At the PBE level, LaNiZn [P-62m] shows a V/N of 20.1 A^3/atom.